PBEsol predicts that S incorporated on the Sb sublattice (site 5 of 7) in In₂Ga₅Sb₇ (#1) (1 out of 14) has a calculated highest occupied to lowest unoccupied eigenvalue gap of 0.000 eV.

HSE06+D3(BJ) predicts that CuZrBr₆ (#5) has a calculated highest occupied to lowest unoccupied eigenvalue gap of 1.892 eV and a largest on-site spin moment of 0.548 μ_B.

PBEsol gives Pt incorporated on the Cu sublattice in AgCuHgGeS₄ (#82) (1 out of 4) a calculated highest occupied to lowest unoccupied eigenvalue gap of 0.000 eV.

N12 gives a neutral native P interstitial in Al₆PAsSb₄ (#1) (simulation box of 48 atoms) a calculated highest occupied to lowest unoccupied eigenvalue gap of 0.260 eV.

LDA predicts that Bi incorporated on the Si sublattice (site 4 of 6) in Si₈CGe₇ (#25) (1 out of 16) has a calculated highest occupied to lowest unoccupied eigenvalue gap of 0.000 eV.

MS-B86bl predicts that a neutral O-site vacancy in Ba₃SnO (#74) (simulation box of 30 atoms) (remark: doubtful: the moment doesn't fit the electron count, so bands are partly filled on this k-mesh) has a calculated highest occupied to lowest unoccupied eigenvalue gap of 0.000 eV.

LDA predicts that Cu2HgSnS2Se2 (C2) has a calculated highest occupied to lowest unoccupied eigenvalue gap of 0.000 eV.

mBEEF predicts that In incorporated on the Hg sublattice in Ag₂HgSnSTe₃ (#8) (1 out of 4) has a calculated highest occupied to lowest unoccupied eigenvalue gap of 0.000 eV.

WC predicts that Bi incorporated on the Sn sublattice in stannite Cu₂CdSnS₄ (#121) (1 out of 4) has a calculated highest occupied to lowest unoccupied eigenvalue gap of 0.000 eV.

PBEsol predicts that TaNbAsP (#9) has a calculated highest occupied to lowest unoccupied eigenvalue gap of 0.000 eV.

PBEsol gives Sb incorporated on the Se sublattice (site 4 of 4) in Mg₃Pb₄S₃Se₄ (#8) (1 out of 12) (remark: doubtful: the moment doesn't fit the electron count, so bands are partly filled on this k-mesh) a calculated highest occupied to lowest unoccupied eigenvalue gap of 0.000 eV.

HSE06 predicts that CsRbCdHgSb₂ (#156) has a calculated highest occupied to lowest unoccupied eigenvalue gap of 0.123 eV.

rev-vdW-DF2 predicts that a neutral Se vacancy (site 7 of 7) in WMo3Se7Te (Pm) (24-atom cell) has a calculated highest occupied to lowest unoccupied eigenvalue gap of 0.193 eV.

GFN1-xTB (tight binding) predicts that P substituting for Si in Ge11Si (Pm) (1 in 4) has a calculated highest occupied to lowest unoccupied eigenvalue gap of 0.000 eV.

PBE0 gives Fe incorporated on the Bi sublattice (3-fold site) in laitakarite (Bi₄Se₃) (#166) (doped with 25% iron) a calculated highest occupied to lowest unoccupied eigenvalue gap of 0.000 eV, a total magnetization of the cell of 3 μ_B and a largest on-site spin moment of 3.324 μ_B.

HSE06 predicts that Sc incorporated on the W sublattice in WO₃ (#113) (1 out of 8) has a calculated highest occupied to lowest unoccupied eigenvalue gap of 2.124 eV, a total magnetization of the cell of 3 μ_B and a largest on-site spin moment of 1.188 μ_B.

HSE06 predicts that S incorporated on the O sublattice in scrutinyite (PbO₂) (1 out of 16) has a calculated highest occupied to lowest unoccupied eigenvalue gap of 0.163 eV.

r2SCAN predicts that As incorporated on the Cu sublattice in cuprite Cu₂O (1 out of 16) (remark: doubtful: the moment doesn't fit the electron count, so bands are partly filled on this k-mesh) has a calculated highest occupied to lowest unoccupied eigenvalue gap of 0.000 eV.

evGW0@r²SCAN gives a neutral P-site vacancy (site 1 of 2) in Al₅P₃As₂ (#5) (simulation box of 30 atoms) a calculated highest occupied to lowest unoccupied eigenvalue gap of 0.996 eV.

HSE06 predicts that Au incorporated on the Cd sublattice (site 2 of 2) in AcCd₂BiO₆ (#146) (1 out of 6) has a calculated highest occupied to lowest unoccupied eigenvalue gap of 0.000 eV.

HSE06 gives Co incorporated on the Si sublattice (site 3 of 7) in Ge₅Si₇ (#25) (1 out of 28) (remark: doubtful: the run may have ended in a false, metastable or unconverged electronic or spin state) a calculated highest occupied to lowest unoccupied eigenvalue gap of 0.000 eV.

r2SCAN predicts that Cr incorporated on the Mg sublattice in Mg₂Si (#225) (1 out of 32) has a calculated highest occupied to lowest unoccupied eigenvalue gap of 0.000 eV.

HSE12s gives Mo₄Cr₂S₄AsSe₇ (#8) (dopant pair: middle) (remark: doubtful: the moment doesn't fit the electron count, so bands are partly filled on this k-mesh) a calculated highest occupied to lowest unoccupied eigenvalue gap of 0.000 eV, a total magnetization of the cell of 7.502 μ_B and a largest on-site spin moment of 2.936 μ_B.

r2SCAN predicts that a neutral Si-site vacancy in GeSi₄ (#88) (simulation box of 40 atoms) has a calculated highest occupied to lowest unoccupied eigenvalue gap of 0.000 eV.